Calculated properties

a single W adatom on Al(111) under 1.5% of biaxial compression | r2SCAN+rVV10 (remark: the adatom is metastable, as it's lower once it enters or rearranges the surface) | shortest distance to an Al atom at the most stable adsorption site: 2.29 angstrom | perpendicular height over the clean surface's highest atom, in the most favorable site: 1.47 angstrom | absolute Hirshfeld spin moment of the adatom at its most stable site: 0.35 Bohr magnetons